Simulation summary

Crystal & Symmetry & System & Theory & Remark & Result \\
\hline
HgMoIr$_{2}$ & P4/mmm, No. 123 & - & PET-OMat-S (machine-learned potential) & - & average volume per atom 16 A^3/atom \\
KIrF$_{6}$ & R$\bar{3}$m, No. 166 & (11$\bar{2}$0) surface plane, 15.2 Å thick film & r²SCAN+rVV10 & - & ionization potential 7.4 eV \\
V$_{2}$O$_{5}$ & P$\bar{1}$, No. 2 & Re-on-vanadium substitution (5-fold site), site fraction 1/8 & DFT-HSE06 & doubtful: differences from other cells or methods may come from unequal k-meshes, smearings or other settings & largest atomic spin magnetic moment 0.716 μ_B \\
Nb$_{2}$Ru & P$\bar{3}$m1, No. 164 & neutral Nb vacancy (next to 3 Nb and 5 Ru), 54-atom simulation cell, Ru-rich chemical potentials & r²SCAN+SOC & - & energy of formation 2.8 eV \\
TiFe$_{2}$Al & P4/mmm, No. 123 & neutral Fe vacancy, simulation box of 32 atoms & r²SCAN+rVV10 & doubtful: the cells may be in different spin or electronic states, so their differences needn't come from the stated change & mean density of states in a window of roughly ±0.4 eV centred on E$_{F}$ 0.590 states/eV per atom; spin polarization near E$_{F}$ -39.00 %; M$_{tot}$ per cell 10.47 μ_B; largest atomic spin magnetic moment 2.085 μ_B \\
Ti$_{3}$S$_{4}$Se$_{2}$ & P3m1, No. 156 & neutral S vacancy (site 4 of 4), simulation box of 36 atoms & DFT (LDA) & - & mean density of states in a window of roughly ±0.4 eV centred on E$_{F}$ 0.476 states/eV per atom \\
YScHf$_{2}$P$_{4}$ & P2/m, No. 10 & neutral N interstitial, 32-atom cell, μ$_{i}$ = μ$_{i}$(pure element) & SCAN+rVV10 & doubtful: it includes the strain energy of another functional's geometry & energy of formation 0.4 eV \\
Ba$_{2}$Fe$_{2}$OSe$_{2}$F$_{2}$ & I4/mmm, No. 139 & (1 0 0) surface plane, 4.1 Å thick film & HISS & - & net magnetic moment μ 0.9 Bohr magnetons per atom \\
RuRhPt$_{2}$Al$_{4}$ & P4mm, No. 99 & Mn-on-Ru substitution, site fraction 1/4 & BEEF-vdW & - & substitutional energy 1.4 eV \\
In$_{6}$TeS$_{2}$Se$_{3}$ & Cm, No. 8 & two-dimensional (2D) nanosheet, layer count 2 & HISS & - & calculated VBM–CBM gap 2.2 eV \\
Ni$_{2}$SeS$_{3}$ & - & two-dimensional (2D) nanosheet & optB86b-vdW & - & ionization potential 5.6 eV \\
CoPtCu2 & P4mm & - & MACE-MPA-0 (machine-learned potential) & - & frequency of the lowest Γ-point optical mode (negative values denote imaginary frequencies) 100.1 cm-1 \\